C32H40Cl4N2Pd in P-1
functional: r²SCAN+rVV10
electrons per atom (filled shells, C 2p): 2.9
band centre from the valence band top (filled shells, C 2p): -4.99 eV
electrons per atom (filled shells, Cl 3p): 5.5
band centre from the valence band top (filled shells, Cl 3p): -1.84 eV

Pr6N3S4Br in Pnma
functional: r2SCAN meta-GGA
bulk over shear modulus: 1.97
longitudinal sound speed: 4.78 km/s
transverse sound speed: 2.63 km/s
mean sound speed: 2.93 km/s
Debye temperature: 306 K
minimum lattice thermal conductivity: 0.69 W/(m K)

GdY2Mg3Pd2Ag in Amm2
functional: r2SCAN meta-GGA
field gradient Vzz (Gd): 4.70 ×10²¹ V/m²
field gradient's asymmetry (Gd): 0.49
quadrupole coupling size (Gd): 144 MHz
highest NQR line (Gd): 75.0 MHz
field gradient Vzz (Y): 3.31 ×10²¹ V/m²
field gradient's asymmetry (Y): 0.52

LaMgAuZn2 in Imm2
functional: r2SCAN meta-GGA
remark: metallic, and in good metals electrons carry most of the heat
bulk over shear modulus: 3.33
longitudinal sound speed: 3.60 km/s
transverse sound speed: 1.66 km/s
mean sound speed: 1.88 km/s
Debye temperature: 201 K
minimum lattice thermal conductivity: 0.50 W/(m K)

KSc2F7 in Cmmm
functional: r2SCAN meta-GGA
bulk modulus: 82 GPa

Ca2MnRuO6 in P2_1/c
functional: r²SCAN+U
volume: 11.1 Å³ per atom

LaYbOs2Si2 in P4mm
functional: r2SCAN meta-GGA
colour CIELAB (L*): 72
colour CIELAB (a*): 0.00
colour CIELAB (b*): 2
colour CIELAB (C*): 2

Li3Mn3Ti2O10 in P-1
functional: r²SCAN+U
net moment: 0.00 μB per atom